DFT results

r2SCAN-L run on CaNi2Ga2 [Fmmm] finished: calculated E_gap = 0.0 eV
DFT (r2SCAN) run on Cu2CdGeS2Te2 [P1] finished: average volume per atom = 24 A^3/atom